DFT results

Compound & Functional & Remark & Thermochemical threshold energy at 0 K [eV] \\
\hline
the gas-phase dissociative ionization e⁻ + SiHMe3 → SiMe3 + H⁺ + 2 e⁻ & B2GP-PLYP-D3(BJ)//ωB97X-D3(BJ) & not checked against measurements & 17.49 \\